Formula; Space group; Functional; Remark; Result
orthorhombic Y2TiO5; Pnma; G0W0 with the Bethe-Salpeter equation (from r²SCAN); -; "lowest direct excitonic transition energy from G₀W₀ and the Bethe–Salpeter equation 4.95 eV; calculated binding energy of the exciton associated with the optical gap 1.03 eV"
AsTeS₂; P1; G0W0 with the Wannier-Mott model (from r²SCAN); with the binding by the Wannier-Mott model; lowest direct excitonic transition energy from G₀W₀ and the Bethe–Salpeter equation 1.89 eV
InPS₄; I4̄; G0W0 with the Bethe-Salpeter equation (from r²SCAN); -; "lowest direct excitonic transition energy from G₀W₀ and the Bethe–Salpeter equation 3.80 eV; calculated binding energy of the exciton associated with the optical gap 0.28 eV"
ordered MoSe₀.₅S₁.₅; P3m1; G0W0 with the Bethe-Salpeter equation (from r²SCAN); -; "lowest direct excitonic transition energy from G₀W₀ and the Bethe–Salpeter equation 1.47 eV; calculated binding energy of the exciton associated with the optical gap 0.08 eV"
Ca2Sn3O8; C2/m; G0W0 with the Bethe-Salpeter equation (from r²SCAN); -; "lowest direct excitonic transition energy from G₀W₀ and the Bethe–Salpeter equation 4.77 eV; calculated binding energy of the exciton associated with the optical gap 0.50 eV"
BaBe(PO4)F; Cc; G0W0 with the Bethe-Salpeter equation (from r²SCAN); -; "lowest direct excitonic transition energy from G₀W₀ and the Bethe–Salpeter equation 8.78 eV; calculated binding energy of the exciton associated with the optical gap 1.14 eV"
layered perovskite KLaTiO₄; -; G0W0 with the Bethe-Salpeter equation (from r²SCAN); -; "lowest direct excitonic transition energy from G₀W₀ and the Bethe–Salpeter equation 4.28 eV; calculated binding energy of the exciton associated with the optical gap 0.55 eV"
Ca₂BeSi₂O₇; P4̄2₁m; G0W0 with the Bethe-Salpeter equation (from r²SCAN); -; "lowest direct excitonic transition energy from G₀W₀ and the Bethe–Salpeter equation 7.78 eV; calculated binding energy of the exciton associated with the optical gap 0.86 eV"
1:2 ordered perovskite barium magnesium tantalum oxide; -; G0W0 with the Bethe-Salpeter equation (from r²SCAN); -; "lowest direct excitonic transition energy from G₀W₀ and the Bethe–Salpeter equation 4.91 eV; calculated binding energy of the exciton associated with the optical gap 0.77 eV"
6H-carborundum; P6₃mc; G0W0 with the Wannier-Mott model (from r²SCAN); with the binding by the Wannier-Mott model; lowest direct excitonic transition energy from G₀W₀ and the Bethe–Salpeter equation 4.37 eV
ThTa2O7; Imma; G0W0 with the Bethe-Salpeter equation (from r²SCAN); -; "lowest direct excitonic transition energy from G₀W₀ and the Bethe–Salpeter equation 4.78 eV; calculated binding energy of the exciton associated with the optical gap 0.70 eV"
Sc₂Ti₃O₉ (scandium titanium oxide); C2/m; G0W0 with the Bethe-Salpeter equation (from r²SCAN); -; "lowest direct excitonic transition energy from G₀W₀ and the Bethe–Salpeter equation 2.88 eV; calculated binding energy of the exciton associated with the optical gap 0.43 eV"
BaZn2O3; Immm; G0W0 with the Wannier-Mott model (from r²SCAN); with the binding by the Wannier-Mott model; lowest direct excitonic transition energy from G₀W₀ and the Bethe–Salpeter equation 3.94 eV
calcium metagermanate; I4₁/a; G0W0 with the Bethe-Salpeter equation (from r²SCAN); -; "lowest direct excitonic transition energy from G₀W₀ and the Bethe–Salpeter equation 5.27 eV; calculated binding energy of the exciton associated with the optical gap 0.39 eV"
RbK₃(SeO₃)₂; P3̄; G0W0 with the Bethe-Salpeter equation (from r²SCAN); -; "lowest direct excitonic transition energy from G₀W₀ and the Bethe–Salpeter equation 5.56 eV; calculated binding energy of the exciton associated with the optical gap 2.08 eV"